First-principles data

P4/mmm K2PdCl4(001) on Fd-3m C(100) / r²SCAN+rVV10 / separation work 0.202 J m⁻² / closest atomic contact across the interface 3.19 Å / interfacial dipole energy -0.588 eV
Pm-3n W(111) on P6/mmm LaCu2(0001) / r²SCAN+rVV10 / separation work 4.76 J m⁻² / closest atomic contact across the interface 2.52 Å / ΔΦ (W relative to LaCu₂) 0.0723 eV
MgO₂H₂(0001) (P3̄m1) covered by MgAs₄(100) (P4₁2₁2) / r²SCAN+rVV10 / separation work 0.507 J m⁻² / closest atomic contact across the interface 2.05 Å / interfacial dipole energy 3.07 eV
F-43m InSb(110) on Pnma GeS(001) / r²SCAN+rVV10 / separation work 0.294 J m⁻² / closest atomic contact across the interface 2.68 Å / interfacial dipole energy -0.00968 eV
MoSi₂(001) (I4/mmm) covered by Na(100) (Im3̄m), fit 2 / r²SCAN+rVV10 / separation work 1.46 J m⁻² / closest atomic contact across the interface 3.04 Å / ΔΦ (Na relative to MoSi₂) -1.88 eV
Si(110) (Fd3̄m) covered by KTaO₃(110) (Pm3̄m) / r²SCAN+rVV10 / separation work 1.67 J m⁻² / closest atomic contact across the interface 1.72 Å / interfacial dipole energy -2.78 eV
La₂O₃(110) (Ia3̄) covered by Pd(110) (Fm3̄m), fit 2 / r²SCAN+rVV10 (remark: this method failed a lab check: work of separation) / separation work 1.79 J m⁻²
Si(100) (Fd3̄m) covered by AgI(110) (F4̄3m), fit 2 / r²SCAN+rVV10 / separation work 0.891 J m⁻² / closest atomic contact across the interface 2.38 Å / interfacial dipole energy -0.164 eV
AlGaAs₂(112) (P4̄m2) [zincblende (110)] covered by Si₃N₄(101̄0) (P31c), fit 3 / r²SCAN+rVV10 / separation work 1.24 J m⁻² / closest atomic contact across the interface 1.81 Å / interfacial dipole energy -0.739 eV
Bi(0001)/LiNbO₃(112̄0) / r²SCAN+rVV10 (remark: this method failed a lab check: a work of adhesion's change between two substrates) / ideal work of separation (W_sep) 0.330 J m⁻² / work of adhesion (limited to the metal's work of cohesion) 0.327 J m⁻² / wetting angle 87.0 deg
CuInS₂(110) (I4̄2d) covered by ZnAs(010) (Pbca) / r²SCAN+rVV10 / separation work 0.718 J m⁻² / closest atomic contact across the interface 2.32 Å / interfacial dipole energy -0.362 eV
BaAgSb(101̄2) (P6₃/mmc) covered by HgCdTe₂(112) (P4̄m2) [zincblende (110)] / r²SCAN+rVV10 / separation work 0.861 J m⁻² / closest atomic contact across the interface 2.63 Å / interfacial dipole energy 1.09 eV
Fm-3m Ag(111) on Pnma LaBO3(100), fit 2 / r²SCAN+rVV10 (remark: this method failed a lab check: work of separation) / separation work 0.742 J m⁻²
I-42m Cu2ZnGeSe4(001) on Fm-3m MgSe(100) / r²SCAN+rVV10 / separation work 0.768 J m⁻² / closest atomic contact across the interface 2.54 Å / interfacial dipole energy 0.407 eV
CoGa(110) (Pm3̄m) covered by NbSe₃(001) (P2₁/m) / r²SCAN+rVV10 / separation work 1.20 J m⁻² / closest atomic contact across the interface 2.36 Å
InP(110) (F4̄3m) covered by RbSmS₂(101̄4) (R3̄m) / r²SCAN+rVV10 / separation work 0.616 J m⁻² / closest atomic contact across the interface 2.64 Å / interfacial dipole energy -1.35 eV